Calculated properties

| crystal | symmetry | case | theory | nearest-neighbour V–Se distance, charge state +2 [Å] | off-center displacement of V (charge state +2) [Å] | nearest-neighbour V–Se distance, charge state +1 [Å] | off-center displacement of V (charge state +1) [Å] | nearest-neighbour V–Se distance, charge state 0 [Å] | off-center displacement of V (charge state 0) [Å] |
|---|---|---|---|---|---|---|---|---|---|
| tetragonal ordered Mg0.5Zn0.5Se | #115 | substitutional vanadium on the Mg site, ordered alloy | r2SCAN+rVV10 | 2.39 | 0.01 | 2.47 | 0.00 | 2.55 | 0.14 |